At the DFT-LDA level, Y5Ru4Ga [P4/mmm] (remark: doubtful) shows a density of states N(E) averaged over approximately E_F ± 0.2 eV of 0.749 states/eV per atom.

At the r2SCAN meta-GGA level, the (112̄0) facet of BaLiP [P6₃/mmc, no. 194] (film 9.0 angstroms in thickness) shows a surface energy per unit area of 0.76 J/m^2.

At the rSCAN level, a 2D sheet of InYSe₃ [P3m1, no. 156] (1-layer-thick film) (remark: doubtful) shows an electron affinity χ of 6.40 eV.

According to r2SCAN meta-GGA, a neutral O-site vacancy (4-fold site) in Nb₂LiO₄ [Pnnm, no. 58] (simulation box of 28 atoms) has a density of states N(E) averaged over approximately E_F ± 0.4 eV of 0.473 states/eV per atom.

According to DFT (PBEsol), IrY₂Ge [P2₁/m, no. 11] (remark: without LO-TO splitting) has a top zone-centre optical mode of 207 cm⁻¹.

At the HSE06 hybrid DFT level, Si-site Bi (next to 6 Ti) in Ti₅WC₄Si₂ [P3m1, no. 156] (on 1 of 8 sublattice sites) shows a density of states N(E) averaged over approximately E_F ± 0.4 eV of 0.233 states/eV per atom.

At the mTASK level, P-site Ge (next to 8 K and 3 Rb) in K₅RbP₂ [P3m1, no. 156] (on 1 of 6 sublattice sites) shows a calculated widest band gap in the vicinity of the Fermi level of 1.230 eV and a calculated gap between the highest occupied and lowest unoccupied levels of 1.106 eV.

At the r²SCAN+D3(BJ)-ATM level, the (001) surface of scheelite-type ScVO4 [I41/a] (10.6 Å film) shows a valence band maximum below the vacuum level of 8.12 eV.